Calculated properties

We ran RPBE on diffusion of the interstitial O along the Σ3 (112)[1-10] symmetric tilt grain boundary in CsCl-type IrAl (remark: not checked against measurements) and found that its energy change on moving the defect from bulk IrAl to the boundary (negative if energetically favourable) is -1.79 eV.